DFT results

We ran harmonic transition-state theory on optB88-vdW//rev-vdW-DF2 on N–Si bond cleavage in adsorbed SiN, leaving N* and Si*, on Al3Ta(110) with Al termination (remark: the same calculation in rev-vdW-DF2 missed its lab check on barriers; a lower minimum than the products' lies just after the saddle) and found that its log10 of the backward rate constant in s⁻¹ (300 °C, per site at unit coverages) is 12.5.
When the aqueous-phase reaction of H2O with Si(OH)3-SiH3 (Si cluster model) that breaks the Si-Si bond (2 further explicit waters, in pure water, associative path) is calculated with r2SCAN-D4/SMD//B3LYP-D4 (remark: this method missed its lab check; a structure keeps a stray imaginary mode), the Gibbs energy of the third intermediate relative to the separated reactants (with the bond broken and a new group on the center, 25 °C) is 72.8 kJ/mol.
When bis(cyclopentadienyl)dimethylhafnium adsorbed on a full inhibitor layer of ethanol (bound by EtOH → C2H5O* + ½ H2; 6.7 per nm²), less one molecule per cell, on W(110) (clean surface) (1.48 nm² cell) is calculated with transition-state theory on optB88-vdW//r2SCAN+rVV10 (remark: not checked against measurements; the reference layer relaxed to a lower form; with estimated vibrations), the Arrhenius activation energy of molecular desorption (250 °C) is 0.69 eV, the log10 of the rate constant of molecular desorption in s⁻¹ (150 °C) is 9.6, the log10 of the rate constant of molecular desorption in s⁻¹ (250 °C) is 11.2 and the log10 of the rate constant of molecular desorption in s⁻¹ (350 °C) is 12.2.
When the first transition state in the aqueous cleavage of the Si-C bond of Si(OH)3-CH2NH2 (a cluster model of a low-k film, as made or after a plasma) by HF2⁻ (3 further explicit waters, etchant at 1 mol/L, associative path; at this point: Si-F forms) is calculated with B3LYP-D4/C-PCM, the Si-C distance (bond to the leaving group) is 1.891 Å, the magnitude of the imaginary frequency is 178 cm-1, the Si-F distance (forming bond) is 2.256 Å and the angle between the forming bond and the bond to the leaving group is 83 degrees.
We ran HSE on C_O in alpha-quartz SiO2 (charge +1, spin 1/2, about C1 symmetry, nucleus: Si with 4 O at 1.59 to 1.67 Å, 2.84 Å from the atom with the most spin) (remark: this charge is never the stable one; the isotropic part lacks core polarization) and found that its principal ²⁹Si hyperfine value (smallest in size) is 3.17 MHz, its principal ²⁹Si hyperfine value (middle in size) is 3.80 MHz and its principal ²⁹Si hyperfine value (largest in size) is 5.60 MHz.
When one Xe atom in porous organosilicate glass (SiCOH) with two methyl groups to three Si (modelled as Si27C18O45H54) (at one cell's bottleneck, centred 2.98 Å from the nearest atom of the undisturbed glass, closest contact Xe to H 3.35 Å) is calculated with PBE0-D3(BJ) on r2SCAN+rVV10 geometries (remark: not checked against measurements; the glass is a bond-switching model), the barrier to permeation (highest point of the easiest path through the glass, relative to the free gas) is -0.21 eV and the barrier to diffusion (highest point of the easiest path through the glass, relative to the lowest site) is 0.08 eV.
We ran harmonic transition-state theory on rev-vdW-DF2 on the reaction CH* → C* + H* on Mo(110) precovered with 10.7 O per nm² (1.12 nm² cell) (remark: this method missed its lab check on clean surfaces' barriers; the layer has a lower arrangement that the search missed; the layer rearranges into a higher form than its reference, and a lower one may exist) and found that its log10 of the forward rate constant in s⁻¹ (200 °C) is 3.8, its log10 of the forward rate constant in s⁻¹ (300 °C) is 5.4 and its log10 of the forward rate constant in s⁻¹ (400 °C) is 6.6.
When an O vacancy in amorphous In-Ga-Zn oxide (In:Ga:Zn = 4:2:3) (168-atom sample no. 6) is calculated with HISS + transition-state theory with r2SCAN prefactors (remark: a learned potential made the glass; not checked against measurements; corrected for the glass's own relaxation), the activation energy of the defect's diffusivity (charge +2, 100 to 400 °C) is 1.24 eV and the log10 of the diffusivity's Arrhenius prefactor in cm²/s (charge +2, 100 to 400 °C) is -0.6.
When gaseous SF3Br (name: bromotrifluorosulfur) is calculated with ωB97M-V//ωB97X-D3(BJ), the Br 4p share of the orbital emptied by vertical ionization is 33 %, the F 2p share of the orbital emptied by vertical ionization is 33 %, the S 3p share of the orbital emptied by vertical ionization is 19 %, the S 3s share of the orbital emptied by vertical ionization is 12 % and the root-mean-square radius of the orbital emptied by vertical ionization is 1.8 Å.
When the gas-phase dissociative ionization e⁻ + SiFBr2 → SiFBr⁺ + Br + 2 e⁻ is calculated with ωB97M-V//ωB97X-D3(BJ) (remark: not checked against measurements), the thermochemical threshold energy at 0 K is 11.75 eV.
When the gas-phase dissociative electron attachment e⁻ + Y(tBu)Cl2 → YCl2 + tBu⁻ is calculated with ωB97M-V//ωB97X-D3(BJ) (remark: not checked against measurements), the thermochemical threshold energy at 0 K is 2.69 eV.
We ran RPBE ΔSCF on r2SCAN+rVV10 geometries on a surface Ru atom (bonded to H, 6 Al and 4 Ru, and to Si of the adsorbate; 0.1 Å above the adsorbate-free surface's top heavy atom; one of 2 alike) beside reacted SiH4 (split into SiH2 (on Ru) and 2 × H (on Ru)) on pristine RuAl(110) (coverage 1.00 per nm²) (remark: its lab check passed, but had no case like this; its calibration, in a metal, may not carry over; other products may be lower) and found that its core-level Ru 3d5/2 binding energy (from the Fermi level, calibrated to one measured line) is 278.96 eV.